Calculated properties

We ran PBE force theorem on L12 Fe<sub>3</sub>Pt [Pm-3m] (transition: Curie) and found that its Curie–Weiss temperature from the magnetic force theorem is 972 K, its magnon bandwidth from the magnetic force theorem is 266 meV and its spin-wave stiffness D from the magnetic force theorem is 229 meV Å². When MnFeSb<sub>2</sub> [P-3m1] is calculated with GGA-PBE, the cell volume per atom is 18.4 Å^3/atom. When KPd<sub>2</sub>P<sub>2</sub> [I4/mmm] is calculated with r²SCAN, the magnetic moment is 0.00 μ_B/atom. We ran r²SCANh on LuCd<sub>2</sub>NbO<sub>6</sub> [R3] and found that its calculated lowest direct bandgap is 4.53 eV, its crystal density is 7.49 g/cc and its formation energy ΔE<sub>cp</sub> relative to the most competing phases is 42 meV/atom. We ran r²SCAN on Cr<sub>2</sub>VSe<sub>4</sub> [P2/m] (remark: the magnetic order is undecided) and found that its magnetic moment is 0.00 μ_B/atom. When Cs<sub>2</sub>BeMn<sub>2</sub>Se<sub>4</sub> [P4<sub>2</sub>/nnm] is calculated with r²SCAN+rVV10, the magnetic moment is 0.00 μ_B/atom. When bismuth telluride iodide [P3m1] (gap: HSE06, wavelength: 589, thickness: 500) is calculated with r²SCAN+D4 with independent particles and HSE06's gap, the high-frequency dielectric constant ε<sub>∞</sub> in the independent-particle approximation is 10.86. As measured, it has an electronic permittivity of 19 (in the basal plane). When Fe$_4$Ge$_2$Tm [P4$_2$/mnm] is calculated with r²SCAN (remark: 4f moments left out), the magnetic moment is 1.40 μ_B/atom. When Cu<sub>2</sub>MgO<sub>4</sub> [Fd-3m] (compare: mixture) is calculated with PBE against the same mixture, the E(compound) − E(competing-phase mixture) in DFT-PBE is 107 meV/atom. When NaLiBa<sub>2</sub>F<sub>6</sub> [Fm-3m] is calculated with GGA-PBE, the cell volume per atom is 14.2 Å^3/atom. We ran r²SCAN on Eu2Ni3Ir [P63/mmc] and found that its largest local moment is 6.77 μ_B, its J<sub>s</sub> is 1.49 T and its unsigned degree of spin polarisation at E<sub>F</sub> is 70 %. We ran r²SCAN on LuBiO<sub>3</sub> [R-3] and found that its calculated band-gap energy is 3.22 eV.